Computed values

- indium zinc oxide (amorphous, 2 In per 1 Zn), In atom (with a share of the trapped electrons; neighbours O at 2.16, 2.17 and 2.20 Å; nearest metal In at 3.33 Å; 1.71 Å from the defect) at an O vacancy (charge 0; the missing O was bonded to 3 In; nearest metals In at 1.7 Å, In at 1.8 Å, In at 2.8 Å, In at 3.3 Å and In at 3.7 Å): r2SCAN (remark: not checked against measurements; a learned potential made the glass; with the core hole its sign may differ) initial-state In 1s binding-energy shift (relative to its element's mean in the defect-free film) 0.53 eV, initial-state In 1s binding-energy shift (relative to the same atom without the defect) 0.28 eV